First-principles data

Hf4ReOs3 [I4/mmm, no. 139] by r2SCAN => magnetization M 0.00 μ_B/atom
marcasite iron ditelluride by PBE => magnetization M 0.00 μ_B/atom
WAlB [Cmcm] by r2SCAN => magnetization M 0.00 μ_B/atom
Ca2Os3B5 [C2, no. 5] by r2SCAN => magnetization M 0.00 μ_B/atom
Ba2CoNbO6 [I4/mmm, no. 139] by r2SCAN+U => magnetization M 0.00 μ_B/atom
manganese orthogermanate (Mn2GeO4) [Fd-3m, no. 227] by r2SCAN => magnetization M 0.00 μ_B/atom
potassium hexachloromanganate(IV) (K2MnCl6) [Fm-3m, no. 225] by PBE => magnetization M 0.00 μ_B/atom
Na4Fe2O5 [C2/m, no. 12] by r2SCAN => magnetization M 0.00 μ_B/atom
LiAgI2 [P4/mmm, no. 123] by r2SCAN => magnetization M 0.00 μ_B/atom
Hg3Se2Cl2 [I2_13, no. 199] by r2SCAN+rVV10 => magnetization M 0.00 μ_B/atom
PuMoH9 [P-6m2] by r2SCAN => magnetization M 0.00 μ_B/atom
Ca2YSbO6 [P21/c] by r2SCAN => magnetization M 0.00 μ_B/atom